Computed values

Compound  Symmetry  Case  experimental value  Theory  Remark  net magnetic moment μ [μB per atom]
cubic perovskite CaVO₃  -  -  -  DFT-LDA  -  0.00
FePtNi  P3m1, #156  +1% isotropic strain within the (0001) plane  -  PW91  -  1.25
VOBr (vanadium(III) oxybromide)  -  2D sheet, isotropic in-plane strain of +1%  -  GGA-PBEsol  -  0.67
Cr3Si  Fm-3m  +3% biaxial strain in the (110) plane  -  MS2  doubtful  0.50
MnFePt2  Pmmm  -  -  GGA-PBEsol  -  0.00
CdMnTe2  P4/mmm  -  -  r²SCAN  not the ground state  1.23
CsRbMnHgF6  P42/mmc  -  -  HSEsol  -  0.50
gamma′-trinickel aluminide  Pm-3m, #221  -  saturation moment per atom 0.0575 μB (L12)  GGA-PBE  -  0.12
Gd₂EuO₃  Imm2, #44  [100] axis strained uniaxially by +4.5%  -  GGA-PBE  -  0.00
Fe2TeSe  P4mm  -  -  rVV10  not the ground state  0.19
NiAs₂O₄  P4₂/mbc, #135  -  -  GGA-PBEsol  -  0.29
Ru₄CoPtNi₂  P4/mmm, #123  -  -  GGA-PBEsol  -  0.31
La₂CoSnO₆  P4/mmm, #123  external pressure of 6 GPa  -  GGA-PBEsol  doubtful  0.05
HfTi₂VO₈  Pmmm, #47  +3.6% shear deformation between [010] and [001]  -  GGA-PBE  -  0.08
Zn₆MnO₈  Fm-3m, #225  -  -  PBE0  -  0.20
V₂Cr₂BP₂  P-62m, #189  -  -  GGA-PBE  -  0.09